When K$_4$Sb$_2$Zn in #166 (+2% biaxial strain in the (10-10) plane, other dimensions held) is calculated with DFT-PBEsol, the ΔE vs. the undeformed cell is 3.486 meV atom⁻¹ and the average in-plane stress (σ$_{xx}$ + σ$_{yy}$)/2 (tensile > 0) is 0.640 GPa. When Ge$_3$MnNi$_4$ in #229 is calculated with DFT (r2SCAN) (remark: not the ground state), the mass density is 8.622 g/cc, the mean nearest-neighbour (NN) spacing is 2.513 Å, the lattice constant a is 5.804 Å and the average distance from the Mn site to its 8 nearest neighbors is 2.513 Å. We ran hybrid DFT (HSE06) on Bi$_4$O$_4$Se$_3$ in #38 (-1.2% biaxial strain in the (010) plane) and found that its lattice constant a is 8.243 Å, its b lattice parameter is 3.939 Å, its cell parameter along the c axis is 13.15 Å, its mass density is 8.844 g/cc, its mean nearest-neighbour (NN) spacing is 2.392 Å and its shortest O nearest-neighbour distance is 2.241 Å. When Ga$_7$Zn in #225 is calculated with PET-OMat-S (machine-learned potential) (remark: without LO-TO splitting), the maximum zone-center phonon frequency (no LO-TO splitting) is 135 cm^-1. We ran rMS-RPBEl on ZnIn2HfO6 in R3 (on the lattice of ZnIn2GeO6) and found that its computed band-gap energy is 2.5 eV. When O$_4$SnZr in #119 (+0.8% biaxial strain in the (001) plane) is calculated with PET-OMat-S (machine-learned potential), the cell volume per atom is 15 Å^3/atom. When ordered Sn$_{0.25}$Si$_{0.125}$Ge$_{0.625}$ in #8 is calculated with revM06, the computed band-gap energy is 1.7 eV. We ran DFT (r2SCAN) on Be$_4$CN$_8$Si$_3$ in #5 and found that its cell volume per atom is 8 Å^3/atom. We ran DFT (r2SCAN) on AuCa$_2$Pd in #225 and found that its density of states within about 0.2 eV of the Fermi energy is 0.469 states/eV per atom, its Fermi velocity averaged over the Fermi surface is 6.843 10⁵ m/s, its arithmetic mean of the Voigt and Reuss shear moduli is 24.73 GPa, its Young's modulus (Voigt–Reuss–Hill average) is 64.94 GPa, its c$_{11}$ is 87.94 GPa and its c$_{12}$ is 42.74 GPa. We ran DFT (r2SCAN) on AgAlO2 in I-42d and found that its arithmetic mean of the Voigt and Reuss shear moduli is 27.70 GPa, its Young's modulus (Voigt–Reuss–Hill average) is 77.47 GPa, its relative energy E$_{rel}$ (reference: R$\bar{3}$m structure) is 86.94 meV atom⁻¹, its ν$_{VRH}$ is 0.399 and its longitudinal sound velocity v$_l$ (polycrystalline) is 5.479 km/s. We ran DFT-PBEsol on Co$_2$HfSi$_2$ in #139 (at 6 GPa) and found that its bulk modulus B$_0$ is 233 GPa. When Br$_6$Rb$_2$Zr in #225 (on the lattice of Rb2ZrCl6) is calculated with DFT-PBEsol, the computed band-gap energy is 2.4 eV.